Calculated properties

Task: estimate the r2SCAN result for LaRuIr2Si2 [Cmmm].
Answer: mass density 11.27 g/cc, E_hull (compound itself excluded from the hull) 29 meV per atom, cohesive energy 6.56 eV/atom and N(E_F) 0.34 per eV per atom

Task: estimate the r2SCAN result for titanium hydride (Ti2H3) [Pn-3m, No. 224] (spin-unpolarized).
Answer: mass density 3.95 g/cc, cohesive energy 3.76 eV/atom and N(E_F) 0.586 per eV per atom

Task: estimate the r2SCAN result for LiSnAsTe [Pca2_1, No. 29].
Answer: mass density 4.58 g/cc, E_hull (compound itself excluded from the hull) 43 meV per atom and cohesive energy 2.99 eV/atom

Task: estimate the PBEsol result for LiYPt2 [Fm-3m].
Answer: mass density 11.60 g/cc and N(E_F) 0.30 per eV per atom

Q: What does r2SCAN give for cesium gallium oxide (CsGaO2) [Ima2, No. 46]?
A: The mass density is 5.43 g/cc and the E_hull (compound itself excluded from the hull) is -121 meV per atom.

Task: estimate the r2SCAN+rVV10 result for Bi2O2S [I4/mmm, No. 139].
Answer: mass density 9.16 g/cc and cohesive energy 3.89 eV/atom

Task: estimate the PBEsol result for intermetallic BaCd2Pb2 [I4/mmm, No. 139].
Answer: mass density 8.48 g/cc and N(E_F) 0.44 per eV per atom

Q: What does r2SCAN give for Heusler Cu2MnSn?
A: The mass density is 8.38 g/cc, the E_hull (compound itself excluded from the hull) is 71 meV per atom, the cohesive energy is 3.56 eV/atom and the N(E_F) is 0.25 per eV per atom.

Q: What does r2SCAN+rVV10 give for cesium lithium palladium iodide (Cs2LiPdI5) [P4/mmm, No. 123]?
A: The mass density is 4.63 g/cc and the cohesive energy is 2.81 eV/atom.

Q: What does PBEsol give for intermetallic Sr3RhPt2 [P6_3/mcm, No. 193]?
A: The mass density is 7.85 g/cc and the N(E_F) is 0.65 per eV per atom.

Q: What does r2SCAN give for intermetallic TaNb3 [Fm-3m, No. 225]?
A: The mass density is 10.58 g/cc, the E_hull (compound itself excluded from the hull) is 7 meV per atom, the cohesive energy is 6.81 eV/atom and the N(E_F) is 1.38 per eV per atom.

Task: estimate the r2SCAN result for calcium platinum titanium oxide (Ca2PtTiO6) [P2_1/c, No. 14].
Answer: mass density 6.13 g/cc, E_hull (compound itself excluded from the hull) 23 meV per atom and cohesive energy 5.75 eV/atom

Task: estimate the r2SCAN result for CsWO3(OH) [P2_1/c, No. 14].
Answer: mass density 4.88 g/cc, E_hull (compound itself excluded from the hull) 65 meV per atom and cohesive energy 5.23 eV/atom

Task: estimate the r2SCAN result for magnesium gallium hydride (Mg2Ga2H) [Amm2, No. 38].
Answer: mass density 3.86 g/cc, cohesive energy 2.31 eV/atom and N(E_F) 0.231 per eV per atom

Q: What does r2SCAN+rVV10 give for Ba2SeCl2 [P-4m2, No. 115]?
A: The mass density is 4.22 g/cc, the E_hull (compound itself excluded from the hull) is 171 meV per atom and the cohesive energy is 4.56 eV/atom.

Task: estimate the r2SCAN result for cubic Laves phase CuBe2.
Answer: mass density 5.11 g/cc, E_hull (compound itself excluded from the hull) -32 meV per atom, cohesive energy 3.98 eV/atom and N(E_F) 0.14 per eV per atom

Q: What does r2SCAN give for intermetallic TaFe2 [I4/mmm, No. 139]?
A: The mass density is 11.91 g/cc, the E_hull (compound itself excluded from the hull) is 42 meV per atom, the cohesive energy is 5.80 eV/atom and the N(E_F) is 0.45 per eV per atom.

Q: What does r2SCAN give for L10 CoNi?
A: The mass density is 9.19 g/cc, the E_hull (compound itself excluded from the hull) is 3 meV per atom, the cohesive energy is 4.70 eV/atom and the N(E_F) is 0.62 per eV per atom.

Task: estimate the r2SCAN result for BaC6 [R-3m].
Answer: mass density 4.08 g/cc, E_hull (compound itself excluded from the hull) -32 meV per atom, cohesive energy 6.96 eV/atom and N(E_F) 0.21 per eV per atom

Task: estimate the r2SCAN+rVV10 result for K2Ga2O(BO3)2 [P321, No. 150].
Answer: mass density 3.21 g/cc, E_hull (compound itself excluded from the hull) 3 meV per atom and cohesive energy 5.47 eV/atom

Task: estimate the r2SCAN result for lutetium sulfide (Lu2S) [R-3m, No. 166].
Answer: mass density 9.10 g/cc, cohesive energy 5.21 eV/atom and N(E_F) 0.735 per eV per atom

Task: estimate the r2SCAN result for gold indium oxide (AuInO2) [P6_3/mmc, No. 194].
Answer: mass density 9.68 g/cc, E_hull (compound itself excluded from the hull) 26 meV per atom and cohesive energy 4.05 eV/atom

Task: estimate the r2SCAN result for Ruddlesden-Popper SrGd2Al2O7.
Answer: mass density 6.96 g/cc, E_hull (compound itself excluded from the hull) -16 meV per atom and cohesive energy 6.59 eV/atom

Q: What does PBE give for strontium platinum antimonide (SrPt3Sb) [P4mm, No. 99]?
A: The mass density is 12.14 g/cc, the E_hull (compound itself excluded from the hull) is 51 meV per atom, the cohesive energy is 4.81 eV/atom and the N(E_F) is 0.66 per eV per atom.